When an Oᵢ center in La₃AgO₆ (P2/m, monoclinic) is calculated with r2SCAN with HSE06 band edges, the transition level ε(+/2+) measured from the VBM is 0.80 eV, the transition level ε(+/2+) measured down from the CBM is 1.66 eV, the transition level ε(0/+) measured from the VBM is 1.05 eV, the transition level ε(0/+) measured down from the CBM is 1.42 eV, the transition level ε(-/0) measured from the VBM is 1.59 eV and the transition level ε(-/0) measured down from the CBM is 0.87 eV.

When Mg on Dy's site in Ba2DySbO6 (Fm-3m) (in the growth that favours it most) is calculated with r2SCAN with HSE06 band edges, the formation energy E_f of the defect with charge +2 for a Fermi level at the top of the valence band is -0.26 eV, the formation energy E_f of the defect with charge 0 for a Fermi level at the top of the valence band is 0.92 eV and the formation energy E_f of the defect with charge -1 for a Fermi level at the top of the valence band is 1.76 eV.

When the (001) facet of Ca₄Ta₂O₉ (P2₁/c, monoclinic) (outermost layer a half-occupied layer of Ca, subsurface O, from the bulk band edges) is calculated with HSE, the IP is 5.04 eV.

We ran r2SCAN+rVV10 with HSE06 band edges on an Y_In center in YSc₂In₃Se₆ (C2/m, monoclinic) (Wyckoff position 4h (0, 0.16, 0.5)) (remark: further charges may be stable) and found that its transition level ε(+/2+) measured from the VBM is 0.67 eV, its transition level ε(+/2+) measured down from the CBM is 0.06 eV, its transition level ε(0/+) measured from the VBM is 0.71 eV and its transition level ε(0/+) measured down from the CBM is 0.02 eV.

When a Sr_Ga center in Sr₃Ga₂P₄ (C2/c, monoclinic) is calculated with HSE, the transition level ε(-/+) measured from the VBM is 0.50 eV and the transition level ε(-/+) measured down from the CBM is 1.27 eV.

When the (01-12) facet of LiSr₃SbO₆ (R-3c, rhombohedral) (outermost layer a half-occupied layer of LiSr, subsurface O) is calculated with r²SCAN, the Li surface-atom displacement along the outward normal, referenced to the slab center is -0.23 angstrom and the Sr surface-atom displacement along the outward normal, referenced to the slab center is -0.23 angstrom.

When the (10-10) facet of BaSn₃O₄ (P-62c, hexagonal) (outermost layer Sn, subsurface BaO, from the bulk band edges) is calculated with HSE, the IP is 4.81 eV.

We ran HSE on the (001) facet of Ca₄P₂O (I4/mmm, tetragonal) (outermost layer Ca, subsurface P, from the bulk band edges) and found that its IP is 3.88 eV.

When Se vacancy in Ag3SbSe2S2 (C2) (in the growth that favours it most) is calculated with r2SCAN+rVV10 with HSE06 band edges (remark: further charges may be stable), the formation energy E_f of the defect with charge 0 for a Fermi level at the top of the valence band is 0.82 eV.

When the (11-20) facet of K₆MnS₄ (P6₃mc, hexagonal) (outermost layer K, subsurface KS) is calculated with r2SCAN+rVV10, the E_CBM − ESS (lowest unoccupied surface state) is 0.28 eV and the tensile surface stress τ averaged over in-plane directions is 0.0 N/m.

We ran CCSD(T) embedded in RPA+ on vacancy-mediated O self-diffusion in bixbyite scandium oxide (2+ charge state) (remark: not checked against measurements) and found that its E_mig for one 2.74 Å hop (second-shortest jump length) is 1.31 eV.

When V on Mg's site in Mg3N2 (Ia-3) is calculated with r2SCAN with HSE06 band edges (remark: further charges may be stable), the PL FWHM (300 K, hole capture, initial charge +2) is 0.59 eV.